Simulation summary

NiAl2 [C2/m] was studied in DFT-LDA, where its computed band gap equals 0.00 eV.
Within DFT-LDA, CsNa$_{2}$Bi [Pmmn, no. 59] is found to have a computed band gap of 0.00 eV.
Within HSE06 hybrid DFT, CaPb$_{2}$S$_{3}$ [P$\bar{3}$m1, no. 164] is found to have a computed band gap of 1.68 eV.
Within HSE06 hybrid DFT, Fe$_{5}$Ga [C2/m, no. 12] (without spin polarization) is found to have a computed band gap of 0.00 eV.
Within HSE06 hybrid DFT, ordered CdSnS$_{0.5}$Te$_{1.5}$ [P4/mmm, no. 123] is found to have a computed band gap of 0.00 eV.
Within v2-sregTM, OsGaO$_{4}$ [P2$_{1}$/c, no. 14] ((100) in-plane biaxial strain of -0.5%) is found to have a computed band gap of 0.00 eV.
C3H7PO2 [P-1] (at 1 GPa) was studied in DD-PBE0, where its computed band gap equals 7.40 eV.
Gd$_{3}$Co$_{2}$Zn [P4/mmm, no. 123] was studied in HISS, where its computed band gap equals 0.00 eV.
Within HSE06 hybrid DFT, Ag$_{6}$Ge$_{2}$O$_{7}$ [P2$_{1}$, no. 4] (under uniaxial strain of +2% in the [001] direction, other dimensions fixed) is found to have a computed band gap of 1.19 eV.
Within HSE06 hybrid DFT, Y$_{2}$Mn$_{2}$Ga$_{2}$B [C2/m, no. 12] ((100) in-plane biaxial strain of +1%) is found to have a computed band gap of 0.00 eV.
2H-cuprous aluminate (+2.25% shear, axes [1$\bar{1}$00] and [0001]) was studied in GGA-PBEsol, where its computed band gap equals 1.96 eV.
Within TPSS, wurtzite copper hydride ((0001) in-plane biaxial strain of -2.4%) is found to have a computed band gap of 0.38 eV.